Relaxed structures from a DFT study of Al on La's site next to Al on La's site in La2O3 (P-3m1)

They can include metastable forms, forms that only their symmetry keeps from distorting, and reference structures, such as a clean host or a free molecule. Many lattices were held, and may come from another functional. Learned potentials proposed many of the starting structures, and made any amorphous part.

A supercell with the defect (2 Al, 26 La and 42 O atoms), relaxed in r2SCAN:
70
Lattice="9.8381 -3.408 0 1.9676 -10.224 -6.127 -1.9676 10.224 -6.127" pbc="T T T"
La 1.934 -1.193 -10.772
La 7.846 -4.582 -10.671
La 5.897 -1.19 -10.693
La 0.019 2.28 -10.711
O 9.827 -5.806 -10.058
O 3.907 -2.361 -10.08
O 1.952 1.091 -10.146
O 5.945 1.155 -10.113
O 7.926 -2.278 -9.98
O 1.97 -1.16 -8.354
O 3.879 2.273 -8.395
O 9.899 -8.122 -8.29
O 3.901 -4.574 -8.3
O 5.859 -1.159 -8.263
O 7.898 2.356 -8.295
O 7.76 -4.58 -8.217
O 0.015 2.311 -8.23
La 9.791 -5.754 -7.668
La 3.9 -2.289 -7.683
La 1.948 1.123 -7.664
La 5.908 1.186 -7.683
La 3.958 4.577 -7.705
La 7.792 -9.146 -7.618
La 5.823 -5.836 -7.607
La 7.888 -2.277 -7.591
La 0.032 4.595 -7.603
La 2.028 -5.732 -7.495
O 7.754 -6.993 -6.32
O 9.842 -3.74 -6.28
O 7.543 0.223 -6.165
O 5.807 3.429 -6.18
O 2.26 3.648 -6.244
O 6.229 -10.452 -6.084
O 9.992 -10.346 -6.144
O 1.967 -3.41 -6.124
O 3.781 0.117 -6.104
O -0.002 6.81 -6.12
O 4.03 6.791 -6.07
O 3.929 -6.489 -5.969
O 7.577 6.569 -6.004
O 6.017 -3.235 -5.928
La 1.905 -1.09 -4.753
La 3.86 2.304 -4.759
La 5.883 -7.952 -4.657
La 9.872 -7.939 -4.565
La 3.98 -4.475 -4.58
La 7.949 -4.392 -4.641
La 5.98 -1.082 -4.631
La 7.872 2.121 -4.573
La 1.975 5.575 -4.625
O 1.566 1.365 -4.133
O 6.011 -5.648 -4.031
O 3.873 -2.107 -3.957
O 8.332 -1.985 -3.969
O 1.964 -5.661 -3.895
O 9.87 -5.655 -3.948
O 5.795 1.215 -3.884
O 0.032 4.036 -3.943
Al 0.034 2.27 -3.801
O 3.883 4.43 -3.847
O 7.921 -4.435 -2.274
Al 1.933 1.133 -2.32
O 3.943 -4.423 -2.19
O 6.009 -1.22 -2.237
O 1.934 -0.634 -2.177
O 3.473 1.979 -2.152
O 0.4 2.037 -1.988
La 9.827 -5.58 -1.496
La 3.934 -2.125 -1.549
La 7.944 -2.308 -1.362

A supercell with the defect (2 Al, 26 La and 42 O atoms), relaxed in HSE06:
70
Lattice="9.8381 -3.408 0 1.9676 -10.224 -6.127 -1.9676 10.224 -6.127" pbc="T T T"
La 1.906 -1.208 -10.767
La 7.839 -4.581 -10.671
La 5.89 -1.192 -10.69
La 0.009 2.292 -10.684
O 1.954 1.091 -10.164
O 9.814 -5.817 -10.056
O 3.898 -2.346 -10.085
O 5.953 1.158 -10.112
O 7.926 -2.277 -9.977
O 1.949 -1.166 -8.371
O 3.876 2.271 -8.399
O 9.89 -8.13 -8.283
O 3.901 -4.556 -8.311
O 5.848 -1.163 -8.264
O 7.903 2.341 -8.291
O 7.754 -4.579 -8.23
O 0.008 2.312 -8.211
La 9.772 -5.761 -7.674
La 3.879 -2.283 -7.708
La 1.953 1.11 -7.693
La 5.911 1.187 -7.686
La 3.962 4.575 -7.704
La 7.771 -9.142 -7.631
La 5.815 -5.845 -7.624
La 7.874 -2.291 -7.607
La 0.057 4.612 -7.61
La 2.034 -5.726 -7.494
O 7.711 -7.008 -6.349
O 9.826 -3.787 -6.263
O 5.781 3.42 -6.197
O 2.266 3.687 -6.241
O 6.276 -10.464 -6.115
O 10.054 -10.368 -6.126
O 1.966 -3.411 -6.125
O 3.712 0.138 -6.123
O 7.492 0.237 -6.132
O 0 6.813 -6.125
O 4.05 6.797 -6.052
O 3.943 -6.442 -5.986
O 7.567 6.534 -6.007
O 6.06 -3.22 -5.901
La 1.896 -1.095 -4.754
La 3.848 2.307 -4.767
La 5.894 -7.938 -4.642
La 3.996 -4.469 -4.575
La 7.954 -4.384 -4.624
La 5.997 -1.088 -4.616
La 7.856 2.105 -4.554
La 1.981 5.581 -4.619
La 9.889 -7.946 -4.542
O 1.558 1.367 -4.138
O 6.015 -5.65 -4.019
O 3.877 -2.1 -3.966
O 8.334 -1.985 -3.951
O 1.981 -5.654 -3.879
O 9.867 -5.673 -3.937
O 5.777 1.218 -3.881
O 0.028 4.041 -3.931
O 3.878 4.429 -3.852
Al 0.032 2.275 -3.79
O 7.923 -4.433 -2.269
Al 1.931 1.128 -2.332
O 3.955 -4.413 -2.194
O 6.022 -1.224 -2.239
O 1.935 -0.638 -2.189
O 3.466 1.981 -2.169
O 0.405 2.037 -1.983
La 3.944 -2.113 -1.567
La 9.819 -5.586 -1.502
La 7.953 -2.312 -1.355

A supercell with the defect (2 Al, 26 La and 42 O atoms), relaxed in PBEsol:
70
Lattice="9.8381 -3.408 0 1.9676 -10.224 -6.127 -1.9676 10.224 -6.127" pbc="T T T"
La 1.906 -1.219 -10.765
La 7.837 -4.581 -10.672
La 5.894 -1.192 -10.691
La 0.011 2.301 -10.68
O 1.953 1.084 -10.158
O 9.811 -5.817 -10.052
O 3.9 -2.349 -10.08
O 5.948 1.159 -10.109
O 7.929 -2.277 -9.972
O 1.949 -1.175 -8.374
O 3.873 2.273 -8.402
O 9.887 -8.128 -8.282
O 3.902 -4.562 -8.308
O 5.853 -1.164 -8.267
O 7.901 2.344 -8.296
O 7.754 -4.579 -8.229
O 0.011 2.318 -8.218
La 9.77 -5.764 -7.671
La 3.883 -2.287 -7.706
La 1.953 1.101 -7.696
La 5.908 1.187 -7.684
La 3.965 4.576 -7.703
La 7.77 -9.141 -7.631
La 5.818 -5.847 -7.62
La 7.877 -2.292 -7.608
La 0.056 4.621 -7.61
La 2.029 -5.725 -7.489
O 7.709 -7.006 -6.351
O 9.835 -3.782 -6.272
O 5.769 3.418 -6.197
O 2.274 3.699 -6.229
O 6.279 -10.472 -6.119
O 10.055 -10.367 -6.116
O 1.965 -3.411 -6.124
O 3.713 0.137 -6.132
O 7.491 0.243 -6.133
O -0.002 6.812 -6.123
O 4.067 6.802 -6.052
O 3.936 -6.448 -5.976
O 7.56 6.521 -6.018
O 6.057 -3.223 -5.898
La 1.9 -1.096 -4.76
La 3.853 2.308 -4.771
La 5.892 -7.937 -4.64
La 3.998 -4.466 -4.578
La 7.951 -4.382 -4.628
La 5.997 -1.089 -4.619
La 7.857 2.106 -4.555
La 1.979 5.576 -4.616
La 9.887 -7.943 -4.543
O 1.565 1.364 -4.144
O 6.015 -5.65 -4.019
O 3.881 -2.101 -3.966
O 8.316 -1.992 -3.957
O 9.866 -5.667 -3.941
O 1.981 -5.647 -3.874
O 5.78 1.214 -3.883
O 0.024 4.059 -3.929
Al 0.026 2.277 -3.796
O 3.879 4.429 -3.848
O 7.923 -4.434 -2.274
Al 1.935 1.127 -2.325
O 3.957 -4.412 -2.196
O 6.02 -1.22 -2.239
O 1.938 -0.655 -2.193
O 3.484 1.987 -2.167
O 0.396 2.04 -1.978
La 3.944 -2.111 -1.567
La 9.822 -5.581 -1.506
La 7.948 -2.313 -1.35

A supercell with the defect (2 Al, 26 La and 42 O atoms), relaxed in RPBE:
70
Lattice="9.8381 -3.408 0 1.9676 -10.224 -6.127 -1.9676 10.224 -6.127" pbc="T T T"
La 1.932 -1.194 -10.778
La 7.847 -4.577 -10.671
La 5.895 -1.19 -10.694
La 0.02 2.283 -10.712
O 1.951 1.09 -10.159
O 9.825 -5.806 -10.061
O 3.906 -2.36 -10.084
O 5.948 1.155 -10.115
O 7.928 -2.272 -9.979
O 1.969 -1.159 -8.356
O 3.878 2.267 -8.396
O 9.901 -8.119 -8.29
O 3.904 -4.571 -8.3
O 5.858 -1.16 -8.26
O 7.9 2.355 -8.291
O 7.76 -4.576 -8.215
O 0.017 2.312 -8.216
La 9.789 -5.752 -7.669
La 3.898 -2.289 -7.685
La 1.949 1.119 -7.663
La 5.911 1.185 -7.681
La 3.959 4.572 -7.703
La 7.795 -9.145 -7.616
La 5.825 -5.836 -7.606
La 7.89 -2.274 -7.587
La 0.035 4.597 -7.597
La 2.028 -5.726 -7.495
O 7.754 -6.994 -6.323
O 9.843 -3.737 -6.276
O 7.548 0.22 -6.164
O 5.806 3.427 -6.184
O 2.255 3.649 -6.241
O 6.227 -10.449 -6.086
O 9.996 -10.346 -6.146
O 1.968 -3.411 -6.124
O 3.777 0.116 -6.102
O 0 6.813 -6.123
O 4.033 6.793 -6.064
O 3.932 -6.493 -5.972
O 7.583 6.571 -6.007
O 6.019 -3.236 -5.924
La 1.907 -1.095 -4.753
La 3.864 2.303 -4.761
La 5.884 -7.955 -4.661
La 9.875 -7.94 -4.563
La 3.984 -4.477 -4.579
La 7.947 -4.393 -4.643
La 5.978 -1.084 -4.632
La 7.871 2.122 -4.575
La 1.98 5.577 -4.628
O 1.573 1.361 -4.144
O 6.013 -5.653 -4.033
O 3.872 -2.11 -3.958
O 8.319 -1.988 -3.986
O 0.031 4.052 -3.96
O 1.967 -5.662 -3.892
O 9.868 -5.658 -3.949
O 5.795 1.215 -3.886
Al 0.031 2.273 -3.813
O 3.888 4.43 -3.849
O 7.917 -4.434 -2.273
Al 1.937 1.129 -2.308
O 3.948 -4.423 -2.186
O 6.011 -1.22 -2.236
O 1.936 -0.649 -2.161
O 3.486 1.983 -2.136
O 0.394 2.042 -1.977
La 9.825 -5.581 -1.493
La 3.935 -2.126 -1.546
La 7.941 -2.308 -1.36
